{"formula": "P4/mbm Mo3B2(110) on P3121 GaPO4(0001)", "xc": "r2SCAN+rVV10 with HSE06 band edges", "remark": "this method failed a lab check: a barrier's change between two metals on one substrate", "ΦBn [eV]": 2.26, "ΦBp [eV]": 4.45}
{"formula": "film of orthorhombic AlTaO₄(001) on orthorhombic GeSe(100)", "xc": "r2SCAN+rVV10 with HSE06 band edges", "ΔEv (AlTaO₄ relative to GeSe) [eV]": -3.98, "ΔEc (AlTaO₄ relative to GeSe) [eV]": -0.328}
{"formula": "cubic Si(111) covered by orthorhombic Cd₂GeAs₄(100)", "xc": "r2SCAN+rVV10", "shortest nearest-neighbor distance across the interface [Å]": 2.37}
{"formula": "B2 VTc(110) covered by cubic NiMnSb(110)", "xc": "r2SCAN+rVV10", "work of separation (WoS) [J/m^2]": 4.15, "shortest nearest-neighbor distance across the interface [Å]": 2.46, "contact potential Vc [eV]": -0.327}
{"formula": "V6AlGe", "sg": "Pm-3", "xc": "r2SCAN+rVV10", "mean atomic volume [Å^3/atom]": 13.4}
{"formula": "HfLa on amorphous Al2O3", "xc": "r²SCAN", "remark": "a learned potential made the glass; this method failed a lab check: effective work function on HfO₂", "gate electrode EWF [eV]": 3.42}
{"formula": "P63/mmc Ti2AlN(0001) on Pm-3m YB6(111)", "xc": "r2SCAN+rVV10", "work of separation (WoS) [J/m^2]": 4.66, "shortest nearest-neighbor distance across the interface [Å]": 2.36, "contact potential Vc [eV]": 0.706}
{"formula": "film of rock-salt MgO(100) on orthorhombic BaGeO₃(001)", "xc": "r2SCAN+rVV10 with HSE06 band edges", "ΔEv (MgO relative to BaGeO₃) [eV]": 1.18, "ΔEc (MgO relative to BaGeO₃) [eV]": 2.37}
{"formula": "P-3m1 PtSe2(0001) on P6/mmm TiB2(10-12)", "xc": "r2SCAN+rVV10", "work of separation (WoS) [J/m^2]": 2.01, "shortest nearest-neighbor distance across the interface [Å]": 2.05, "contact potential Vc [eV]": 1.48}
{"formula": "AlGaAs₂(001)–Ti₅Si₃ interface", "xc": "r2SCAN with HSE06 band edges", "remark": "this method failed a lab check: a barrier's change between two contacts on one III–V crystal; this method failed a lab check: a barrier's change between two nitrides or other such compounds on Si or Ge", "ΦBn [eV]": 0.718, "ΦBp [eV]": 1.02}
{"formula": "tetragonal Ca₃BN₃(110) covered by γ′-Cu₃Al(001)", "xc": "r2SCAN+rVV10", "remark": "this method failed a lab check: work of separation", "work of separation (WoS) [J/m^2]": 1.52}
{"formula": "cubic InP(111)B covered by cubic PbSe(111), lattice match 3", "xc": "r2SCAN+rVV10", "work of separation (WoS) [J/m^2]": 1.00, "shortest nearest-neighbor distance across the interface [Å]": 2.79, "interface dipole [eV]": -0.715}
{"formula": "Pnma CaTiO3(100) on F-43m ScPdSb(110), fit 2", "xc": "r2SCAN+rVV10 with HSE06 band edges", "ΔEv (CaTiO₃ relative to ScPdSb) [eV]": -4.05, "ΔEc (CaTiO₃ relative to ScPdSb) [eV]": -0.521}
{"formula": "P6/mmm ThNi2(0001) on Fm-3m Cu(110)", "xc": "r2SCAN+rVV10", "work of separation (WoS) [J/m^2]": 4.11, "shortest nearest-neighbor distance across the interface [Å]": 2.41, "contact potential Vc [eV]": 0.254}
{"formula": "P4/mcc NbTe4(110) on C2/c Nb2O5(001)", "xc": "r2SCAN+rVV10", "remark": "this method failed a lab check: work of separation", "work of separation (WoS) [J/m^2]": 0.221}
{"formula": "Ge/Si₀.₁₈₇₅Ge₀.₆₈₇₅Sn₀.₁₂₅ interface, coherently strained to (001)-oriented Ge", "xc": "HSE06 + spin-orbit coupling", "ΔEc (Si₀.₁₈₇₅Ge₀.₆₈₇₅Sn₀.₁₂₅ relative to Ge) [eV]": 0.0254, "ΔEv (Ge relative to Si₀.₁₈₇₅Ge₀.₆₈₇₅Sn₀.₁₂₅) [eV]": -0.0771, "calculated band gap Eg of Ge [eV]": 0.716, "calculated band gap Eg of Si₀.₁₈₇₅Ge₀.₆₈₇₅Sn₀.₁₂₅ [eV]": 0.664}